DFT results

We ran r2SCAN, of the electrons alone on Li5I2Br3 [I4/mmm, no. 139] and found that its birefringence is 0.021 and its RI is 1.860.
We ran r2SCAN, of the electrons alone, at long wavelengths on K3OCl [Pnma, no. 62] and found that its birefringence is 0.003 and its RI is 1.606.
When hexagonal La(OH)3 [P6_3/m, no. 176] is calculated with HSE06, of the electrons alone, at long wavelengths, the birefringence is 0.055 and the RI is 1.730. Measurements on it find a refractive index of 1.76 (at 589 nm, only one index listed).
We ran HSE06, of the electrons alone, at long wavelengths on BiAlWO6 [P312] and found that its birefringence is 0.090 and its RI is 2.260.
We ran r2SCAN, of the electrons alone, at long wavelengths on CdZnSi2As4 [I-4, no. 82] and found that its birefringence is 0.015 and its RI is 3.350.
When TeO2 [P2_1/c, no. 14] is calculated with r2SCAN, of the electrons alone, the birefringence is 0.341 and the RI is 2.189. Measurements on TeO2 (phase not stated) find a refractive index of 2.26 (at 633 nm, circularly polarised light). Measurements on TeO2 (tellurite, Pbca) find a size of the birefringence of 0.35 (single crystal, at 671 nm).
We ran r2SCAN, of the electrons alone on RbAu3Te2 [P-3m1] and found that its birefringence is 0.155 and its RI is 2.655.
When Sb2O3 [Pccn, no. 56] is calculated with r2SCAN, of the electrons alone, at long wavelengths, the birefringence is 0.195 and the RI is 2.250. Experiment gives it a size of the birefringence of 0.17 (valentinite, single crystal) and a refractive index of 2.35 (valentinite, at 589 nm, anisotropic crystal).
We ran r2SCAN, of the electrons alone, at long wavelengths on Li2AuAlAs2 [Ibam, no. 72] and found that its birefringence is 1.249 and its RI is 3.600.
We ran r2SCAN, of the electrons alone, at long wavelengths on PbGa2SiS6 [P1, no. 1] and found that its birefringence is 0.167 and its RI is 2.445.
When TlLaO2 [R-3m, no. 166] is calculated with HSE06, of the electrons alone, at long wavelengths, the birefringence is 0.092 and the RI is 2.344.
We ran r2SCAN, of the electrons alone on CsF3 [R-3m] and found that its birefringence is 0.647 and its RI is 1.669.
When Re2O5(SO4)2 [Pbcm, no. 57] is calculated with r2SCAN, of the electrons alone, at long wavelengths, the birefringence is 0.274 and the RI is 1.889.
When HgC2N3 [P-1, no. 2] is calculated with r2SCAN, of the electrons alone, the birefringence is 0.707 and the RI is 1.979.
We ran r2SCAN, of the electrons alone, at long wavelengths on ZrOF2·2H2O [Pnnm] and found that its birefringence is 0.346 and its RI is 1.646.
We ran r2SCAN, of the electrons alone, at long wavelengths on Hg(OH)F [Pmn2_1, no. 31] and found that its birefringence is 0.137 and its RI is 2.031.